Simulation summary

HSE06 predicts that Nb on Hf's site next to Sc on Hf's site in monoclinic HfO2 (space group P21/c) (charge +1, spin 1/2, about C1 symmetry, nucleus: Nb with 7 O at 1.88 to 2.28 Å, part of the defect, 4.27 Å from the atom with the most spin) (remark: not checked against measurements) has a ⁹³Nb NQCC of -55.9 MHz and a quadrupole asymmetry parameter of 0.31.

PBEsol on HSE06 geometries gives a Nb_Ga center in beta-Ga₂O₃ (space group C2/m) (charge +1, spin 1/2, on the Ga site with 6 O at a mean 2.00 Å, about Cs symmetry, nucleus: Nb with 6 O at 1.97 to 2.14 Å, part of the defect and with the most spin) (remark: not checked against measurements) a ⁹³Nb NQCC of 45.4 MHz.

r2SCAN on HSE06 geometries predicts that Hf on Zr's site next to Nb on Zr's site in monoclinic ZrO2 (space group P21/c) (charge -1, spin 1, about C1 symmetry, nucleus: Nb with 7 O at 2.11 to 2.28 Å, part of the defect and with the most spin) (remark: not checked against measurements; the sign means little, as η is near 1) has a ⁹³Nb NQCC of 38.9 MHz.